| Formula | Symmetry | Theory | Result |
|---|---|---|---|
| Th2MnAl3 | P63/mmc | DFT (r2SCAN) | net magnetic moment μ 0.6 μ_B/atom |
| Mg4(BH4)(BO3)2F | No. 14 | r2SCAN+rVV10 | formation enthalpy -2.1 eV/atom |
| double perovskite lanthanum nickel manganite | No. 14 | derived from the RPA on the spins' coupling (on r2SCAN+U's orbitals) | EFM − E_AFM for the lowest antiparallel configuration (RPA) -23 meV per magnetic atom |
| WP2Se7 | No. 1 | r2SCAN+rVV10 | calculated band gap Eg 1.0 eV |